Calculated properties

[r2SCAN+rVV10//rev-vdW-DF2] reaction SiOCH(CH3)2* → CH3CH(CH3)O* + Si* on Si-terminated C54-TiSi2(111) (remark: the same calculation in rev-vdW-DF2 missed its lab check): intrinsic activation energy of the surface step, from the adsorbed reactant = 1.00 eV
[ωB97M-V without VV10//ωB97X-D3(BJ)] gaseous SrH2, name: strontium dihydride: dipole moment μ = 5.64 D
[transition-state theory on ωB97M-V//r2SCAN+rVV10] amorphous SiO2 with 4.1 OH per nm², tetraisopropoxohafnium adsorbed, 1.45 nm² cell (remark: not checked against measurements; one patch of a glass that a learned potential made; the slab has a lower form): Arrhenius activation energy of molecular desorption at 250 °C = 1.60 eV, log10(k_des/s⁻¹) for molecular desorption at 150 °C = 2.2, log10(k_des/s⁻¹) for molecular desorption at 250 °C = 5.8, log10(k_des/s⁻¹) for molecular desorption at 350 °C = 8.3, log10(k_des/s⁻¹) for molecular desorption at 450 °C = 10.1
[rev-vdW-DF2//r2SCAN+rVV10] amorphous-phase HfO2, θ(F) = 6.7 nm⁻², ligand transfer F* + AlH(CH3)2 → H* + AlF(CH3)2, which hands H to a top Hf atom (originally bonded to 5 F and 1 O), 1.19 nm² cell (remark: not checked against measurements; one patch of a glass that a learned potential made; the surface is metastable, as it has a lower form): E_ads of the reactant prior to reaction (more negative = stronger binding) = -1.72 eV, reaction energy at infinite separation of both reactants and products = 0.24 eV, energy of the adsorbed product state with respect to the separated reactants = -1.15 eV, energy of the desorbed gaseous product relative to its adsorbed state = 1.39 eV
[HSE06 on r2SCAN geometries] a-In–Ga–Zn–O with cation ratio In:Ga:Zn = 3:1:2, In atom (bonded to 5 O; to 6 O without the defect; 3.90 Å from the defect) at an O vacancy holding one H (charge +1; as H on metal; the missing O was bonded to 1 In, 1 Ga and 2 Zn; nearest metals Ga at 1.7 Å, In at 2.2 Å, Zn at 2.9 Å, Zn at 3.0 Å and Zn at 3.0 Å) (remark: such values missed their lab check, which had only other elements; a learned potential made the glass; includes a lasting rearrangement of the glass): ¹¹⁵In quadrupolar coupling constant C_Q = -426 MHz
[ωB97M-V/SMD//B3LYP-D4] the second transition state in the aqueous cleavage of the Si-Si bond of SiH(OH)-SiH2 in the ring SiH(OH)(SiH2)3 (a cluster model of amorphous silicon) by F⁻, 3 further explicit waters, etchant at 1 mol/L, associative path; at this point: Si-Si breaks: Wiberg bond index (WBI) for the Si-Si bond to the departing group = 0.60, IAO net charge q(Si) of the central atom = 1.03 e, charge of the departing Si atom in the intrinsic atomic orbital basis = -0.11 e
[binary-encounter-Bethe (BEB) theory on Hartree-Fock orbitals with an ωB97M-V threshold] gaseous GeCl3(NH2), name: aminotrichlorogermane (remark: not checked against measurements): electron-impact ionisation rate coefficient for Maxwellian electrons at kT = 2 eV = 1.8e-16 m³/s, electron-impact ionisation rate coefficient for Maxwellian electrons at kT = 3 eV = 2e-15 m³/s, electron-impact ionisation rate coefficient for Maxwellian electrons at kT = 5 eV = 1.6e-14 m³/s, electron-impact ionisation rate coefficient for Maxwellian electrons at kT = 10 eV = 9.1e-14 m³/s
[DFT (r2SCAN)] InGaZnO4 in the amorphous state, O atom (neighbours Zn at 2.07 Å (which has 4 O), In at 2.20 Å (5 O), In at 2.29 Å (5 O), In at 2.36 Å (5 O); 2.4 Å from the defect) at an O vacancy holding one H (charge -1; as H on metal; the missing O was bonded to 3 In; nearest metals In at 1.9 Å, In at 2.0 Å, In at 2.2 Å, Zn at 3.0 Å and In at 3.1 Å) (remark: such values missed their lab check; a learned potential made the glass; it may ionize in a larger cell; metals trap two of the electrons, and in HSE06 such forms are almost never as stable as charge +1): ¹⁷O C_Q = 4.65 MHz, ηQ = 0.53
[RPBE + Boltzmann transport] Au [Fm-3m]: carrier mean free path of the electrons at 295 K, as the ρλ product over the electron-phonon resistivity = 26.8 nm, electronic mean free path at 295 K, weighted by contribution to the current = 27.7 nm
[PBEsol on r2SCAN+rVV10 geometries] perovskite SrTiO3 with 1 Bi and 1 Li both substituting for Sr per 4 formula units, lowest arrangement found, stress-free, space group Pm, pseudocubic axes a ≤ b ≤ c (remark: not checked against measurements): mean Born effective charge Z*aa of Bi = 4.45 e, mean Born charge of bismuth in the b direction = 4.69 e, mean cc component of the Born effective charge tensor of Bi = 4.71 e, mean Born effective charge Z*aa of Ti = 6.44 e, mean Born charge of titanium in the b direction = 6.30 e, mean cc component of the Born effective charge tensor of Ti = 5.44 e
[rev-vdW-DF2] Al(CH3CH(CH2)CH3)F* → AlF* + CH3CH(CH2)CH3* on the Al-terminated Al3Ta(110) surface (remark: the saddle has no imaginary mode on a rigid slab): Al-C bond length in the transition state (breaking bond) = 4.16 Å, ΔZPE‡ (forward) = -0.02 eV
[LC-ωPBE-D3(BJ)/SMD//B3LYP-D4] aqueous cleavage of the Sn-O bond of Sn(CH3)(OH)2-OSn(OH)2CH3 (a cluster model of a tin-oxo resist) by HF2⁻ with NH4⁺, 3 further explicit waters, etchant at 1 mol/L, its parts already together, a path on which the metal first binds the new group (remark: this method missed its lab check; the change with temperature is unreliable; the metal has fewer neighbors than in many solids, so may react far more easily than its film; the metal may hold too few waters; ωB97M-V's barriers on metals are below measured ones; forms with a further bridge, which can be much lower, were left out): base-10 logarithm of the per-bond Eyring rate in s⁻¹ at 80 °C and a pre-associated etchant concentration of 1 mol L⁻¹ = 6.7